Calculated properties

C at the Σ7 (321)/[-111] symmetric tilt GB in bcc Mo, one segregated atom for every 0.93 nm² of boundary; RPBE (remark: the same calculation in r2SCAN missed its lab check); segregation energy from an interstitial site in bulk Mo (negative if bound) (most stable site) -1.62 eV
C segregated to the coincidence interface between Mo(110) and TiN(001), A = 0.84 nm² per solute, coincidence lattice of 12:10 surface meshes, azimuthal rotation 26.2°, TiN strained by -1.9% and -4.1%; GGA-PBEsol (remark: not checked against measurements; an idealized interface, with no sites tried inside the TiN); segregation energy from an interstitial site in bulk Mo (negative if bound) (most stable site) -2.65 eV